Formula; Space group; Case; Method; Remark; Result
ZnO (zinc oxide); -; Sn–Sn defect pair (Sn_Zn–Sn_Zn); r²SCAN; Sn_Zn–Sn_Zn(+4) may not be converged; Eb (energy released on pairing) for Sn_Zn (q = +2) + Sn_Zn (q = +2) -> (Sn_Zn-Sn_Zn) (q = +4) -1.45 eV
Ba2TiS4(010) surface; #11; terminated by S over Ba2TiS2; r2SCAN+rVV10; -; "filled surface-state level above Ev 0.17 eV; scalar surface stress ½ Tr f (positive if tensile) 0.1 N/m"
Bi2InS4Cl; C2/m; (001) surface, ending in half a plane of Cl over S, from the bulk band edges; HSE; -; ionization energy 7.43 eV
MgTi0.25Ge0.75O3; #148; disordered solid solution; r²SCAN; -; "mixing enthalpy ΔH_mix 11.6 meV per atom; interaction parameter of mixing Ω_mix 0.310 eV per shared site; density ρ 4.69 g/cc; volume in excess of the Vegard's law prediction 0.1 %"